Calculated properties

1. CoSrBaGe [Pm], m/n superlattice, m = 2, n = 2: r²SCAN avg. distance from Sr to its 6 NNs 3.178 Å, avg. distance from Ba to its 6 NNs 3.282 Å